[B3LYP-D4/C-PCM with no outer waters] [Pt(C₁₀H₁₂N₂O₈)]2− in water, square planar, singlet, ligand bound by 2 amine N and 2 carboxyl O; ligand, in any protonation state: ethylenediaminetetraacetate: bond length from Pt to the ligand's amine N = 2.044 Å, shortest bond length from Pt to the ligand's carboxyl O = 2.054 Å, longest bond length from Pt to the ligand's carboxyl O = 2.067 Å